First-principles data

compound	symmetry	system	functional	remark	result
Ta2V3Mo	R-3m	neutral N interstitial, 24-atom cell, from the pure elements	AM05	doubtful: it includes the strain energy of another functional's geometry	E_form -1.30 eV
CdHgZn2Te4	Cm	(010) surface, 6.6 Å film	r²SCAN	-	surface formation energy 0.22 J/m^2
Ti5GeSi2	Ama2	-	HSE	-	DOS near E_F (about ±0.4 eV) 0.420 states/eV per atom
Ir3InAl2	P4/mmm	Ag substituting for In, 1 in 4	GGA-PBEsol	-	DOS near E_F (about ±0.4 eV) 0.278 states/eV per atom